First-principles data

Within r2SCAN+U, BaInMoF6 (P-3) is found to have a largest sphere-integrated spin magnetic moment of 1.74 μ_B.